Calculated properties

W-doped Cu Σ5 (210)[001] symmetric tilt grain boundary (fcc), Γ = 1/0.86 atoms/nm² | DFT (r2SCAN) (remark: not checked against measurements) | ΔE<sub>seg</sub>,FS from substitutional bulk Cu, solute in as-cleaved position, negative if bound 1.28 eV